{"formula": "unfunctionalized NiAl(110)", "case": "ordered monolayer of the carboxylic acid C12H24O2 (R-COOH → RCOO* + ½ H2, R = undecyl), 3.46 molecules per nm², 2 per cell", "xc": "rev-vdW-DF2", "remark": "this kind of calculation missed its lab check; such changes were mostly too negative", "overlayer-induced change in work function ΔW [eV]": -1.57}
{"formula": "amorphous In-Ga oxide (In:Ga = 3:1)", "case": "O atom (bonded to 2 In and 2 Ga; 2.44 Å from the defect) at an O vacancy holding one H (charge +1; as H on metal; the missing O was bonded to 3 In and 1 Ga; nearest metals Ga at 2.0 Å, In at 2.1 Å, In at 2.2 Å, In at 2.4 Å and In at 3.6 Å)", "xc": "r²SCAN", "remark": "such values missed their lab check; a learned potential made the glass; the sign means little, as η is near 1", "¹⁷O NMR quadrupolar coupling parameter C_Q [MHz]": 3.25, "ηQ": 0.91}
{"formula": "amorphous indium gallium zinc oxide with an atomic ratio of In:Ga:Zn = 2:1:3", "case": "Zn atom (bonded to 4 O at 1.93 to 2.16 Å) (the higher in coupling of 2 such), defect-free, quenched sample 6", "xc": "r2SCAN with semicore states", "remark": "such values missed their lab check; a learned potential made the glass", "C_Q(⁶⁷Zn) [MHz]": 23.1}
{"formula": "the gas-phase insertion RuF5 + SiF2 → Ru(SiF3)F4", "xc": "ωB97M-V//ωB97X-D3(BJ)", "remark": "this method missed its lab check on transition metals' reaction enthalpies; a species has a lower, rearranged form", "enthalpy change of the reaction at 298 K [kJ mol⁻¹]": -413.1, "reaction Gibbs energy ΔrG at 100 °C and 1 bar [kJ mol⁻¹]": -350.2, "reaction Gibbs energy ΔrG at 200 °C and 1 bar [kJ mol⁻¹]": -332.3, "reaction Gibbs energy ΔrG at 300 °C and 1 bar [kJ mol⁻¹]": -314.5, "reaction Gibbs energy ΔrG at 400 °C and 1 bar [kJ mol⁻¹]": -296.7}
{"formula": "OH/H-terminated Ge(100)-(2×1) (one of each per dimer, all OH on one side of the row)", "case": "etch step (*Ge)2(*GeH)Ge(OH) + HBr(g) → (*Ge)2(*GeH)GeBr + H2O(g) (HBr replacing OH), at the Ge that starts bonded to O at 1.80, Ge at 2.44, Ge at 2.45 and Ge at 2.52 Å, whose 1.80 Å bond breaks, 1.28 nm² cell", "xc": "HSE06-D3(BJ)//r2SCAN+rVV10 with a CCSD(T) cluster correction", "remark": "r2SCAN+rVV10 missed its lab check on barriers; a higher saddle may lie on the way; the saddle covers only a later part of the step; the saddle covers only part of the step", "activation energy of the reverse reaction starting from the adsorbed products [eV]": 0.83}
{"formula": "amorphous InGaZnO4 of low density (4.75 g/cm³)", "case": "O atom (bonded to 1 Ga and 3 Zn; to 1 Ga and 2 Zn without the defect; 2.44 Å from the defect) at an O vacancy with one H 4.1 Å away (charge +1; as H on metal; the missing O was bonded to 2 Ga and 1 Zn; the metals nearest to the vacant site are Zn at 2.0 Å, Ga at 2.5 Å, Ga at 3.3 Å, In at 3.6 Å and In at 3.7 Å)", "xc": "LAK on r2SCAN geometries", "remark": "such values missed their lab check; a learned potential made the glass; includes a lasting rearrangement of the glass", "¹⁷O NMR quadrupolar coupling parameter C_Q [MHz]": 2.99}
{"formula": "amorphous In-Ga-Zn oxide (In:Ga:Zn = 1:4:1)", "case": "O atom (neighbours Ga at 1.92 Å (which has 4 O), Zn at 2.13 Å (4 O), In at 2.14 Å (6 O), In at 2.16 Å (5 O); 3.77 Å from the defect) at an O vacancy holding two H (charge 0; as two H on metals; the missing O was bonded to 2 Ga and 1 Zn; nearest metals Ga at 1.8 Å, Ga at 2.4 Å, Zn at 2.6 Å, Ga at 3.0 Å and Ga at 3.6 Å)", "xc": "LAK on r2SCAN geometries", "remark": "such values missed their lab check; a learned potential made the glass; includes a lasting rearrangement of the glass", "¹⁷O NMR quadrupolar coupling parameter C_Q [MHz]": 2.66, "ηQ": 0.05}
{"formula": "W2C", "sg": "P-31m", "case": "Mn on W's site", "xc": "PBEsol on r2SCAN geometries", "remark": "not checked against measurements", "defect formation energy of dissolved Mn, chemical potentials fixed by bulk Mn and bulk W [eV]": 0.22}
{"formula": "B_C with added H near the interface of SiO₂ on the 4H polytype of SiC, (11-20) face", "case": "2.2 Å into the 4H-SiC from interface 1", "xc": "HISS", "remark": "one site in one model; a metastable level in HSE06; the passivant doesn't stay bonded at the defect; includes a wider rearrangement of the stack; its depth differs with its charge; the same calculation in HSE06 missed its lab check", "ε(+2/+1) − E_VBM, 4H-SiC [eV]": 0.52}
{"formula": "a 4-atom Sn cluster on TiN(111), with a full layer of NH in the places of the next N", "case": "lowest form found, unreacted with the surface", "xc": "RPBE", "remark": "the same calculation in r2SCAN+rVV10 missed its lab check; a lower flat form between the capping groups may have been missed; includes a change of depth between the clusters; an idealized termination", "reaction energy for dissociation into adsorbed fragments of 2 and 2 atoms [eV]": 2.75}
{"formula": "TaN", "sg": "P-6m2", "case": "bound Cl–vacancy pair, with the vacancy on the Ta site,, Cl next to 6 N and 7 Ta, including the vacancy's formation, Cl taken from Cl2 gas, removed Ta referred to the pure element", "xc": "PBEsol on rescaled r2SCAN geometries", "remark": "not checked against measurements", "E_sol (no ZPE) [eV]": 6.61, "solution energy with zero-point vibrational energy (ZPVE) evaluated at the r2SCAN level [eV]": 6.65}
{"formula": "rutile TiO₂ supercell (16 formula units) with 1 Be and 1 W substituting for Ti atoms", "case": "lowest arrangement found, stress-free, space group P1, the ideal rutile cell's axes a ≤ b", "xc": "LDA", "remark": "not checked against measurements; the rutile cell is partly reconstructed; the rutile cell can't hold a distortion that may lower it; undoped rutile TiO2 comes out much too soft; includes local shifts around the defects", "polar displacement parallel to a averaged over titanium sites [Å]": 0.018, "b component of the average Ti polar displacement [Å]": 0.018, "mean Ti polar displacement along the c axis [Å]": 0.005}
{"formula": "amorphous gallium zinc oxide with an atomic Ga:Zn ratio of 1:5", "case": "O atom (neighbours Ga at 1.84 Å (which has 4 O), Ga at 1.88 Å (4 O), Ga at 1.97 Å (3 O); 3.52 Å from the defect) at an O vacancy (charge 0; the missing O was bonded to 1 Ga and 3 Zn; nearest metals Ga at 1.6 Å, Zn at 1.7 Å, Zn at 2.6 Å, Zn at 2.8 Å and Ga at 3.2 Å)", "xc": "r2SCAN ΔSCF", "remark": "not checked against measurements; a learned potential made the glass", "ΔBE(O 1s) relative to the O mean in the defect-free film [eV]": 0.18}
{"formula": "polar orthorhombic (Pca21) ZrO2 with Gd on 12.5% of the cation sites and compensating vacancies on 3.12% of the O sites", "case": "clamped to the polar phase's (001) plane at +2% biaxial strain, in its own lowest orientation, one quasi-random Zr28Gd4O62 cell", "xc": "r2SCAN+rVV10", "average volume per cation [Å³]": 35.56, "half the trace of the in-plane stress tensor (tensile positive) [GPa]": 4.7}
{"formula": "MgO", "case": "defect pair of a substitutional aluminum impurity at the magnesium site and a substitutional scandium impurity at the magnesium site, charge +1, spin 1/2, about C2v symmetry, nucleus: Sc with 6 O at 2.13 to 2.20 Å, part of the defect and with the most spin", "xc": "HSE06", "remark": "not checked against measurements", "e²qQ/h of ⁴⁵Sc [MHz]": 6.82, "quadrupolar asymmetry parameter ηQ": 0.63}
{"formula": "α-Al₂O₃", "sg": "R-3c", "case": "interstitial phosphorus, charge -1", "xc": "r²SCAN", "on-site IFC of P (softest axis) [eV/Å²]": 18.9, "intermediate principal on-site spring constant k_mid of phosphorus [eV/Å²]": 37.0, "on-site spring constant k_max of phosphorus in the direction of greatest stiffness [eV/Å²]": 42.7}
{"formula": "an O vacancy near the interface of SiO2 on Si(001) (model 3)", "case": "0.1 Å into the amorphous SiO2 from interface 1, total charge +1, reaction: Si-H-Si → Si-Si + H on a nearby anion", "xc": "HISS", "remark": "one path at one site in one model; more than one step, with one saddle converged; not checked against measurements", "forward energy barrier [eV]": 2.09, "barrier height for the reverse reaction [eV]": 1.31}
{"formula": "AlN", "case": "defect pair of a substitutional carbon impurity at the nitrogen site and a substitutional titanium impurity at the aluminum site, charge +1, spin 1/2, about C3v symmetry, nucleus: N with 4 Al at 1.89 to 1.93 Å, 5.04 Å from the atom with the most spin", "xc": "DD-PBE0 on HSE06 geometries", "isotropic ¹⁴N hfcc [MHz]": 0.28, "nitrogen-14 anisotropic hyperfine parameter (A∥ − a)/2 [MHz]": 0.32, "e²Qq/h (¹⁴N) [MHz]": 0.23, "net spin within the atom's Voronoi cell [electrons]": 0.005}
{"formula": "hydroxylated monoclinic ZrO₂ (001) with a bridging OH density of 7.5 nm⁻²", "case": "reaction O-Zr(NMe2)3* + H2O → O-Zr(NMe2)2(OH)* + HNMe2 (co-reactant's ligand exchange; following O-H* + Zr(NMe2)4 → O-Zr(NMe2)3* + HNMe2; the grafted Zr is bonded to two O and one OH of the surface), 1.07 nm² cell", "xc": "HSE06-D3(BJ)//r2SCAN+rVV10", "remark": "r2SCAN+rVV10 missed its lab check on barriers; a higher saddle may lie on the way; a lower path may exist; the barrier may be largely the molecule's release from another site", "activation energy from the adsorbed state [eV]": 0.66, "E(TS) − E(separated reactants) [eV]": -0.19, "reverse barrier height measured from the adsorbed product state [eV]": 1.13}
{"formula": "Nb₂N", "sg": "P-31m", "case": "bismuth diffusing by the vacancy mechanism, on Nb's site, paired with a vacancy of Nb", "xc": "PBEsol on r2SCAN geometries", "remark": "the same calculation in r2SCAN missed its lab check", "Q at fixed vacancy concentration [eV]": 2.64}
{"formula": "gaseous MoCl5(py)", "case": "name: pentachloro(pyridine)molybdenum", "xc": "B2GP-PLYP-D3(BJ)//ωB97X-D3(BJ)", "remark": "not checked against measurements", "IE_v [eV]": 8.07, "adiabatic ionization energy [eV]": 8.04, "EA_vert [eV]": 3.28, "adiabatic electron affinity Eea [eV]": 3.59, "E(neutral) − E(anion) at the anion's equilibrium geometry [eV]": 3.69}
{"formula": "WO₃", "sg": "P2₁/c", "case": "substitutional beryllium impurity at the tungsten site", "xc": "r²SCAN", "remark": "this charge state isn't settled", "local magnetic moment on the Be atom in charge state +1, within its PAW sphere [Bohr magnetons]": 0.00}
{"formula": "gaseous Co(CO)(NO)(py)", "case": "name: carbonyl(nitrosyl)(pyridine)cobalt", "xc": "ωB97X-D3(BJ)", "ZPVE [eV]": 2.895}
{"formula": "the aqueous cleavage of the Si-O bond of Si(OH)F2-OH by two HF", "case": "3 further explicit waters, etchant at 1 mol/L, its parts already together, associative path", "xc": "ωB97M-V/SMD//B3LYP-D4", "remark": "this method missed its lab check", "relative electronic energy of the product complex (separated reactants set to zero) [kJ mol⁻¹]": -88.0}
{"formula": "Cd adatom on free-standing O-doped 1H-TaS₂ monolayer (one upper-face S replaced by O)", "xc": "rev-vdW-DF2", "remark": "not checked against measurements", "crossing barrier from the upper face to the lower face, with the landed adatom as initial state [eV]": 3.97, "ΔE‡ for upward passage through the sheet, relative to the landing site on the lower face [eV]": 4.03}
{"formula": "amorphous indium gallium zinc oxide with an atomic ratio of In:Ga:Zn = 1:2:1", "case": "metal with a share of the trapped electrons at an O vacancy holding one H (charge -1; with two electrons trapped on metals)", "xc": "r2SCAN ΔSCF", "remark": "not checked against measurements; a learned potential made the glass; some sites may ionize in a larger cell; some sites aren't minima in HSE06; some sites include a lasting rearrangement of the glass; most sites are probably less stable than at charge +1", "dispersion (1 s.d.) of gallium 2p core-level shifts among the 21 such sites occupied by gallium [eV]": 0.18, "dispersion (1 s.d.) of indium 3d core-level shifts among the 22 such sites occupied by indium [eV]": 0.27}
{"formula": "bare Rh(111) substrate", "case": "ordered monolayer of the alcohol C4H10O (R-OH → RO* + ½ H2, R = butyl), 4.6 molecules per nm², 2 per cell", "xc": "rev-vdW-DF2", "remark": "this kind of calculation missed its lab check; such changes were mostly too negative", "overlayer-induced change in work function ΔW [eV]": -1.83}
{"formula": "ZrO₂ (polar orthorhombic, Pca2_1) with Mg on 3.12% of cation sites and O-site vacancies of which 1.56% of O sites are compensating and 1.56% uncompensated", "case": "stress-free, one quasi-random Zr31MgO62 cell, single domain, axis 1 the long one and 3 along the polarization as counted from fluorite", "xc": "HSE06", "remark": "not checked against measurements", "stiffness coefficient C44 [GPa]": 81, "stiffness coefficient C55 [GPa]": 71, "stiffness coefficient C66 [GPa]": 108}
{"formula": "O interstitial near the amorphous HfO₂/amorphous InGaZnO₄ interface", "case": "4.5 Å into the amorphous InGaZnO4 from interface 2, bonded to 2 O at charge +2, bonded to 1 In + 2 Zn at charge -2, Fermi level at the VBM of amorphous InGaZnO4, against O2 molecules", "xc": "HSE06", "remark": "one site in one model; its depth differs with its charge; not checked against measurements", "ΔHf (q = -1) [eV]": 3.25}
{"formula": "CO_S in free-standing monolayer 1T-SnS₂", "xc": "rev-vdW-DF2", "remark": "a lower bound, as the guest's own compounds aren't counted; not checked against measurements", "formation energy in the neutral charge state in the Sn-rich limit, with C referenced to graphite and O to gas-phase O₂ [eV]": -0.10, "formation energy in the neutral charge state in the S-rich limit, with C referenced to graphite and O to gas-phase O₂ [eV]": 0.45}
{"formula": "B substituting for Si at the tetragonal WSi₂(110)/N-terminated TiN(111) coincidence interface", "case": "one solute atom per 0.71 nm², matched at 4:9 surface cells, rotated by 0.2°, TiN strained by 1.2% and 0.4%", "xc": "PBEsol", "remark": "the same calculation in r2SCAN missed its lab check; an idealized interface, with no sites tried inside the TiN; the fracture surfaces are metastable", "ΔW_sep per solute atom (Rice-Wang), solute on the TiN fracture surface, negative for embrittlement [eV]": -1.04}
{"formula": "transition state of the gas-phase protolysis Ni(CH2CHCH2)Cp + (CH3)2NNH2 → Ni(CH3N(CH3)NH)Cp + CH3CHCH2", "case": "singlet path", "xc": "ωB97X-D3(BJ)", "modulus of the imaginary frequency ω‡ [cm^-1]": 1484, "Hirshfeld charge of the first reactant fragment [e]": -0.02}